La2WO6 (Pmn21), (110) surface, ending in O over 2 O, half a plane of W, La2O, 2 O, O and LaO2, from the bulk band edges; HSE06; electron affinity: 3.02 eV
C8H9CoNO6 (P-1, triclinic), (100)-oriented surface, H (out of CH) termination above O, H, H, O, H, HN, O, CoH, C (out of CH) and HO, from the bulk band edges; HSE06; electron affinity: 2.12 eV
(10$\bar{1}$1) AlGeTe$_3$ surface (P$\bar{3}$1m), top layer Te, then Al, from the bulk band edges; r2SCAN+rVV10; electron affinity: 4.22 eV
(210) ordered In$_{0.25}$Al$_{0.75}$As surface (P$\bar{4}$3m), top layer a half layer of InAl, then As, from the bulk band edges; r²SCAN; electron affinity: 3.61 eV